compound  space group  theory  remark  mean Au-site bond distance (CN = 2) [Å]
monoclinic AgAu7O4  P2/m  PBEsol  -  2.046
rhombohedral AuAlO2  R-3m  LDA  doubtful  2.082